First-principles data

Formula	System	Theory	Remark	Hafnium-177 hyperfine interaction tensor eigenvalue closest to zero [MHz]	¹⁷⁷Hf principal hyperfine coupling constant (middle by magnitude) [MHz]	¹⁷⁷Hf A-tensor eigenvalue of largest magnitude [MHz]
m-HfO$_2$	Zr$_\text{Hf}$-F$_\text{O}$ pair, charge 0, spin 1/2, on the O site with 3 Hf at a mean 2.08 Å, about C1 symmetry, nucleus: Hf with 7 O at 2.06 to 2.24 Å, 3.36 Å from the atom with the most spin	HSE06	hardly checked against measurements for such a metal; the isotropic part lacks core polarization	-4.51	-9.80	-11.4